First-principles data

At the DFT (PBEsol) level, tetragonal Co2Ti2SbAs (P-4m2) shows a mixing energy relative to TiCoSb and TiCoAs in the F-43m structure of 32.86 meV/atom.